Computed values

1. amorphous SiO2 with 4.1 OH per nm², reaction O-[C5H13O2Si]* + Mo(NtBu)2(NMe2)2 → O-Mo(NtBu)2(NMe2)* + [C5H13O2Si]NMe2 (Mo(NtBu)2(NMe2)2 = bis(tert-butylimido)bis(dimethylamido)molybdenum) at a full inhibitor layer of trimethoxy(propyl)silane (bound by Si(nPr)(OMe)3 + H* → SiC5H13O2* + CH4O; 2.8 per nm²), less one molecule per cell,, 1.45 nm² cell: HSE06-D3(BJ)//r2SCAN+rVV10 (remark: not checked against measurements; an unconfirmed saddle; one patch of a glass that a learned potential made; the slab has a lower form) energy of the transition state with respect to the separated reactants 1.61 eV, barrier height measured from the adsorbed state 2.61 eV